Within vdW-DF, IrRuSi2 in Pmn21 is found to have a density of electronic states g(E) within roughly 0.2 eV on either side of the Fermi level of 0.304 states/eV per atom. trigonal Ti3TaAl2N2 in P3m1 was studied in HISS+SOC, where its density of electronic states g(E) within roughly 0.2 eV on either side of the Fermi level equals 0.297 states/eV per atom. Within mTASK, orthorhombic WRuAg2 in Ama2 is found to have a density of electronic states g(E) within roughly 0.2 eV on either side of the Fermi level of 0.439 states/eV per atom. Within PBEsol, VRh2Pd in P4/mmm (remark: doubtful: the average over energy may be far from the value at the Fermi level itself, and can even change the other way) is found to have a density of electronic states g(E) within roughly 0.2 eV on either side of the Fermi level of 0.972 states/eV per atom. tetragonal SrRuRhAs2 in I-4m2 was studied in vdW-DF2, where its density of electronic states g(E) within roughly 0.2 eV on either side of the Fermi level equals 0.410 states/eV per atom. HfTaCu in P4/nmm was studied in PBEsol, where its density of electronic states g(E) within roughly 0.2 eV on either side of the Fermi level equals 1.157 states/eV per atom, its elastic stiffness coefficient c11 equals 160.7 GPa, its elastic stiffness coefficient c12 equals 175.2 GPa, its elastic stiffness coefficient c13 equals 137.7 GPa, its elastic stiffness coefficient c33 equals 163.9 GPa and its elastic stiffness coefficient c44 equals 74.53 GPa. tetragonal ZrCu2Sn2 in I4/mmm was studied in OFR2, where its density of electronic states g(E) within roughly 0.2 eV on either side of the Fermi level equals 0.400 states/eV per atom. Within MGGAC, Sr2Ru4Ge2AsP in Amm2 (+2% biaxial strain in the (100) plane) (remark: doubtful) is found to have a density of electronic states g(E) within roughly 0.2 eV on either side of the Fermi level of 0.440 states/eV per atom.